According to HSE06 hybrid DFT, a Ba3Pd2Cu2(010) slab (C2/m) (6.6 Å film) has a calculated band gap Eg of 0.00 eV.
According to HSE06 hybrid DFT, a Ti2V2C3N(11-20) slab (R-3m) (4.4 Å film) has a N(E) within ~0.2 eV of EF of 0.323 states/eV per atom.